First-principles data

With r2SCAN meta-GGA, we obtain for the (010) surface of Ba3Te4O11 in P-1 (ending in Ba over O, from the bulk band edges) an ionization potential of 4.82 eV. Calculations on a (112)-oriented surface of alpha-FeSO4 (top layer O, then O, from the bulk band edges) with r2SCAN+U yield an ionization potential of 6.90 eV. With r2SCAN meta-GGA, we obtain for the (001) surface of scheelite-type YVO4 in I41/a (ending in 2 O over YV, from the bulk band edges) an ionization potential of 7.57 eV. With HSE06 hybrid DFT, we obtain for a (0001)-oriented surface of Tl2TiF6 in P-3m1, #164 (top layer Tl, then 3 F, from the bulk band edges) an ionization potential of 7.99 eV. With HSE06 hybrid DFT, we obtain for a (001)-oriented surface of BaV3O8 in P21/m, #11 (top layer O, then Ba, from the bulk band edges) an ionization potential of 5.76 eV. Calculations on a (10-10)-oriented surface of 14H-SiC (top layer SiC (out of Si5C5), then Si3C3 (out of Si5C5) and Si4C4, from the bulk band edges) with r2SCAN meta-GGA yield an ionization potential of 5.91 eV. Measurements on SiC (phase not stated) find an ionisation energy of 6.5 eV (approximate value). With r2SCAN+rVV10, we obtain for the (110) surface of antifluorite K2PtCl6 in Fm-3m (ending in 2 Cl over K2PtCl2, from the bulk band edges) an ionization potential of 7.47 eV. With HSE06 hybrid DFT, we obtain for the (102) surface of TmBi2O4Cl in P4/mmm (ending in O over O and Bi, from the bulk band edges) (remark: 4f levels left out) an ionization potential of 6.42 eV. With r2SCAN meta-GGA, we obtain for a (001)-oriented surface of Cs3La(N3)6 in P-1, #2 (top layer N, then N and CsN, from the bulk band edges) an ionization potential of 5.21 eV. Calculations on a (001)-oriented surface of GdAl22O34 in P-1, #2 (top layer a half-occupied layer of GdO2, then 2 Al, from the bulk band edges) with HSE06 hybrid DFT yield an ionization potential of 3.39 eV. Calculations on a (20-1)-oriented surface of C8H14N2O9Sr in C2/c, #15 (top layer 2 H (out of H2O), then HO2, from the bulk band edges) with r2SCAN+rVV10 yield an ionization potential of 6.54 eV. With HSE06 hybrid DFT, we obtain for a (110)-oriented surface of melilite-type Ba2CuGe2O7 (top layer GeO, then 2 O, from the bulk band edges) an ionization potential of 7.21 eV.